1. TaSb3S8 (R-3m): r2SCAN+rVV10 (remark: metallic, and in good metals electrons carry most of the heat) Pugh's ratio B/G 1.70, longitudinal sound velocity 3.65 km s⁻¹, shear wave velocity 2.09 km s⁻¹, Debye-averaged speed of sound 2.33 km s⁻¹, Debye temperature 241 K, lower limit of lattice thermal conductivity 0.53 W m⁻¹ K⁻¹
2. ordered Ta2In0.5Ga0.5C (P-6m2, no. 187): r²SCAN bulk modulus B 199 GPa
3. La2MgSb2 (P4/mbm): r2SCAN+rVV10 nearest-neighbour La–Sb distance 3.14 Å, nearest-neighbour Mg–Sb distance 3.14 Å
4. La4Ti9Si4O30 (C2/m): HSE06 computed band gap in one spin channel 4.63 eV